Calculated properties

formula; case; functional; remark; result
the reaction RuF5* → RuF4* + F* on Ru(0001); -; rev-vdW-DF2; this method puts whole depositions too far uphill; reaction energy at infinite separation of the adsorbed species -0.36 eV
elementary step CCCC* → 2C2* on the Mo(110) surface; -; RPBE//rev-vdW-DF2; not checked against measurements; reaction energy at infinite separation of the adsorbed species -0.98 eV
adsorbate-free TiN(100); etch step SF6(g) → 2 F (each on 1 Ti) + SF4 (on 1 Ti), where the SF4 is held only through its F, with no bond from its S to the surface (SF6 breaking its S-F bond), 1.16 nm^2 surface supercell; rev-vdW-DF2//r2SCAN+rVV10; not checked against measurements; reaction energy ΔEr from the isolated reactants to the product -5.64 eV
surface reaction Ta(CH₃O)₃(NH₂)(ads) → Ta(CH₃OH)(CH₃O)₂(NH)(ads) on N-terminated ε-TaN(101̄1); -; RPBE//rev-vdW-DF2; this method puts whole depositions too far uphill; reaction energy at infinite separation of the adsorbed species 0.62 eV
SiF(CH₃)₂(ads) → Si(CH₃)₂(ads) + F(ads) on the Ir(111) surface; -; rev-vdW-DF2; not checked against measurements; reaction energy at infinite separation of the adsorbed species 1.00 eV
hydrogenated amorphous silicon carbonitride (a-SiCN:H, 21 at.% H, Si₄₆N₃₂C₂₆H₂₈ cell); reaction Si-H + H2O → Si-OH + H2 of one molecule with one Si-H bond, minimum over the sampled bonds of this type; r2SCAN on r2SCAN+rVV10 geometries; "the same calculation in r2SCAN+rVV10 missed its lab check on reaction energies; the glass is a bond-switching model; this glass's gap and easiest reactions may be those of defects"; energy change on reaction (starting from the free gas and the empty glass, by-product lost to the gas phase, negative if energetically favoured) -1.26 eV
W(110) with 0.9×10¹⁴ F/cm² on its terrace; etch step *W + *F → WF(g) (the W is an adatom, and takes F from the terrace), 1.13 nm^2 surface supercell; RPBE//r2SCAN+rVV10; "not checked against measurements; the open-shell product is less sure"; "energy of reaction with the products at infinite separation 5.63 eV; energy to desorb the gaseous product from its lowest-energy adsorbed form found 6.53 eV"
otherwise H-covered Si(001) with a (2×1) reconstruction; reaction BCl3(g) → BCl2* + Cl* (dissociative adsorption) at the two atoms of one dimer (bare Si and bare Si), periodic surface cell, 2.36 nm²; RPBE//r2SCAN+rVV10; not checked against measurements; overall reaction energy, from the separated reactants to the product -1.64 eV
a-SiO₂ with a surface OH coverage of 4.1 per nm²; "reaction [C8H11O2Si]* + Ru(tmm)(CO)3 → [C8H11O2Si]Ru(tmm)(CO)2* + CO (Ru(tmm)(CO)3 = tricarbonyl(trimethylenemethane)ruthenium) at a full inhibitor layer of trimethoxy(phenyl)silane (bound by SiPh(OMe)3 + H* → SiC8H11O2* + CH4O; 2.1 per nm²), simulation cell cross-section 1.45 nm²"; r2SCAN+rVV10; "not checked against measurements; one patch of a glass that a learned potential made; the slab has a lower form"; "ΔE, separated reactants → adsorbed products 0.93 eV; overall reaction energy, separated reactants to separated products 1.02 eV"
the reaction CF2C(O)CC(CF)O* → CF2C(O)CCO* + CF* on Cu(111); -; rev-vdW-DF2; not checked against measurements; reaction energy at infinite separation of the adsorbed species 0.09 eV
transfer of one hydrogen atom from adsorbed CH₂CHC to the Mo/N-terminated β-Mo₂N(001) surface to leave adsorbed CHCHC; -; RPBE//rev-vdW-DF2; "not checked against measurements; the program warned about an electronic state"; reaction energy at infinite separation of the adsorbed species 0.78 eV
CH₂CHCH* + O* → CHCHCH* + OH* step on the (111) surface of Ni; -; r2SCAN+rVV10//rev-vdW-DF2; not checked against measurements; reaction energy at infinite separation of the adsorbed species -0.03 eV